bare amorphous Al$_2$O$_3$, one impact of a neutral 50 eV Ar atom, along the normal, targeting a point 0.1 Å from the highest Al, on a line 0.10 Å from Al 0.5 Å below the top and 1.69 Å from O at the top, slab at 0 K by RPBE on r²SCAN geometries (remark: not checked against measurements; one trajectory, not a mean; a learned potential made the glass; too near zero to tell its sign) => ΔE from the pre-impact slab and free projectile to the relaxed slab and everything that left it, at rest 0.22 eV
pristine Si(100) in the p(2×2) asymmetric-dimer structure, one impact of a neutral 25 eV Ar atom, normal incidence aimed 1.31 Å from one Si and 0.90 Å from another, these lying 0.7 Å and 1.4 Å below the top respectively, slab at 0 K by RPBE on r²SCAN geometries (remark: not checked against measurements; one trajectory, not a mean) => ΔE from the pre-impact slab and free projectile to the relaxed slab and everything that left it, at rest 1.92 eV